DFT results

crystal; space group; case; theory; remark; result
Li2TeI6; R-3; -; PET-MAD-S 1.6+D3(BJ) (machine-learned potential); -; "shear modulus (Hill average) 9.04 GPa; Young's modulus (Hill average) 22.25 GPa; elastic constant C11 35.07 GPa; elastic constant C12 8.53 GPa; elastic constant C13 5.63 GPa; elastic constant C33 19.65 GPa"
Al2Fe; Fddd; Rh-for-Fe substitution, 1 of 16 replaced; MGGAC; doubtful: the moment doesn't fit the electron count, so bands are partly filled on this k-mesh; "net spin moment of the cell 18.85 μB; largest spin moment on one atom 1.766 μB"